Computed values

With HSE06+D3(BJ), we obtain for TiZrSnS6 (Cm) (+1.6% biaxial strain in the (001) plane) a theoretical direct band gap of 1.442 eV, a strain energy of 3.463 meV per atom and an average in-plane stress (tensile positive) of 1.607 GPa.
With DD-PBE0, we obtain for AlIn4PAs4 (Imm2) (at 1.5 GPa) a theoretical direct band gap of 0.791 eV.
With DD-r²SCANH+SOC, we obtain for AlInO3 (Cmc21) a theoretical direct band gap of 5.690 eV.
With r²SCAN+D3(BJ)-ATM+SOC, we obtain for BeCaBaSb2 (Cmc21) (+1.6% biaxial strain parallel to (100)) a theoretical direct band gap of 0.596 eV.
With HSE06, we obtain for Ca3Mg2Cu2As4 (P-3m1) (on the lattice of Sr3Mg2Cu2As4) a theoretical direct band gap of 0.918 eV.
With DD-RSH-CAM, we obtain for scheelite-type calcium tungstate (under uniaxial strain of +1.5% in the [001] direction) a theoretical direct band gap of 7.527 eV.
With AK13, we obtain for MgCdZn4Te6 (Pmm2) a theoretical direct band gap of 2.280 eV.
Calculations on AlGa3PSb3 (Cm) (under biaxial strain of +2% in the (010) plane, other dimensions fixed) with B1WC yield a theoretical direct band gap of 0.586 eV.
Calculations on TiAg3NaS4 (P-43m) with HSE06 yield a theoretical direct band gap of 2.902 eV.
Calculations on Zr4Pt3NiGe4 (R3m) (on the lattice of Ti4Pt3NiGe4) with HSE06 yield a theoretical direct band gap of 1.827 eV.
With DD-r²SCANH, we obtain for Sn3Ca2O8 (C2/m) (under uniaxial strain of +2% in the [010] direction) a theoretical direct band gap of 5.907 eV.
With DSH, we obtain for In2RbCsO2 (Cm) a theoretical direct band gap of 2.352 eV.